| crystal | system | method | remark | result |
|---|---|---|---|---|
| interstitial H in amorphous InGaZnO4 (cooled at 270 K/ps) | charge -1, as a hydroxyl whose O is bonded to Ga at 1.86 Å, with the next O 1.82 Å from H | r2SCAN meta-GGA | a learned potential made the glass; this method's wavenumbers just missed their lab check | ω(O-H), harmonic stretch 3518 1/cm; r(O–H) 0.974 Å; net atomic charge of H from Bader analysis 0.56 e |
| am-SiO2 with a surface OH concentration of 4.1 per nm² | N atom (in C11H24HfN3; bonded to H, 2 C and Hf; donating an H bond to O) of reacted HfCp(NMe2)3 (turned into C11H24HfN3 (with H from the slab, on O)), coverage 0.69 per nm² | PBEsol ΔSCF on r²SCAN+rVV10 geometries | not checked against measurements; one small patch, and a learned potential made the glass; the surface is metastable, as it has a lower form; other products may be lower | XPS N 1s chemical shift referenced to N bonded to 2 C and one Hf in gaseous tris(dimethylamido)cyclopentadienylhafnium 2.16 eV |
| the reaction Ru(dmbd)(CO)3* + O* → Ru(CH3C(CH)C(CH2)CH3)(CO)3* + OH* on Ru(10-11) | dmbd: 2,3-dimethylbutadiene | harmonic transition-state theory on r²SCAN+rVV10//rev-vdW-DF2 | the same calculation in rev-vdW-DF2 missed its lab check on barriers | log10(k_f/s⁻¹) at 200 °C, per site at unit coverages -3.0; log10(k_f/s⁻¹) at 300 °C, per site at unit coverages -0.1; log10(k_f/s⁻¹) at 400 °C, per site at unit coverages 2.0; log10 k_b (s⁻¹ per site, unit coverages) at 300 °C -1.3 |